DD-r2SCAN predicts that Se_Si–Pt_Si in Si (spin state with total moment 0 μB for defect charge +2 and 1 μB for defect charge +1) (remark: such values missed their lab check) has an emission FWHM at 0 K for electron capture in charge state +2 of 0.11 eV.
DD-r2SCAN gives the point defect Pd_Al in AlN (spin state with total moment 1 μB for defect charge +2 and 2 μB for defect charge +1) (remark: such values missed their lab check) an emission FWHM at 0 K for electron capture in charge state +2 of 0.54 eV.
DD-r2SCAN gives Vac_O–N_O in c-In2O3 (M_tot = 1 μ_B at q = +2, M_tot = 0 μ_B at q = +1, metastable state at q = +1) (remark: one charge is never the lowest (negative U); the host also self-traps holes; such values missed their lab check) a PL band width W(0 K) for hole capture by the +1 state of 0.43 eV.
DD-r2SCAN predicts that Vac_Zn–F_O in ZnO (spin state with total moment 1 μB for defect charge 0 and 0 μB for defect charge -1) (remark: such values missed their lab check) has an emission FWHM at 0 K for electron capture in charge state 0 of 0.46 eV.
HISS predicts that Vac_C–As_C in diamond (C) (spin state with total moment 2 μB for defect charge +1 and 1 μB for defect charge 0) (remark: such values missed their lab check) has an emission FWHM at 0 K for electron capture in charge state +1 of 0.23 eV and a PL band width W(0 K) for hole capture by the 0 state of 0.10 eV.
r²SCAN predicts that Cu_i–Sc_Hf in m-HfO2 (M_tot = 0 μ_B at q = 0, M_tot = 1 μ_B at q = -1, metastable state at q = 0) (remark: one charge is never the lowest (negative U); the host also self-traps holes; such values missed their lab check) has a PL band width W(0 K) for hole capture by the -1 state of 0.53 eV.
HISS predicts that Be_i–Li_Ga in GaN (spin state with total moment 1 μB for defect charge +1 and 0 μB for defect charge 0) (remark: it has rearranged away from the named sites; the same atoms are lower as another defect; such values missed their lab check) has an emission FWHM at 0 K for electron capture in charge state +1 of 0.46 eV.
HSE06 predicts that Mg_Si–B_C in 4H-SiC (on the quasi-cubic site of C and the quasi-cubic site of Si, net spin 1 μB at charge -2 and 0 μB at charge -3) (remark: the pair isn't bound at some charges; such values missed their lab check) has a PL band width W(0 K) for hole capture by the -3 state of 0.40 eV.